Calculated properties

When the (Fe_Ga–Li_Ga) defect complex in wurtzite GaN (charge +1, spin 3, about Cs symmetry, nucleus: Ga with 4 N at 1.93 to 1.95 Å, 5.57 Å from the atom with the most spin, mean of 2 alike) is calculated with HSE06 (remark: may be spin-contaminated; the isotropic part lacks core polarization), the gallium-69 contact hyperfine constant is -17.6 MHz and the ⁶⁹Ga anisotropic hyperfine parameter b (A∥ = a + 2b) is 0.30 MHz.